Calculated properties

compound & symmetry & case & functional & remark & log₁₀[D(100 °C)/(m² s⁻¹)] & log₁₀[D(400 °C)/(m² s⁻¹)] & log₁₀[D(800 °C)/(m² s⁻¹)] & apparent activation energy of the diffusion coefficient at 400 °C [eV] & log10 D$_0$ (D$_0$ in m²/s, T = 400 °C) \\
\hline
Ta2AlC & P63/mmc & N migration by the interstitial mechanism, in the slowest direction, along [001] & r²SCAN + harmonic transition-state theory & not checked against measurements; one saddle of the network is mostly a move of host atoms, with an assumed prefactor & -93.0 & -53.8 & -35.7 & 6.51 & -5.1 \\